As2Ga4NSb (I-42m) / HSE / calculated maximum bandgap in the neighbourhood of the Fermi energy 1.017 eV / calculated energy gap between occupied and unoccupied states 1.017 eV
ordered CdS0.25Se0.75 (P3m1), Ga_Cd (site 3 of 8), 1 out of 24 / r²SCAN / calculated energy gap between occupied and unoccupied states 0.000 eV